PET-OMat-S (machine-learned potential) predicts that a neutral Sr vacancy (4-fold site) in Sr5Si3 (space group Fmmm) (32-atom cell, Si-rich) has an energy of formation of 0.48 eV.
r2SCAN+rVV10 predicts that a neutral Te antisite on the Pt site (Te_{Pt}) in trigonal PtTe₂ (space group P3̄m1) (27-atom cell, Te-rich) (remark: doubtful: it includes the strain energy of another functional's geometry) has an energy of formation of 1.02 eV.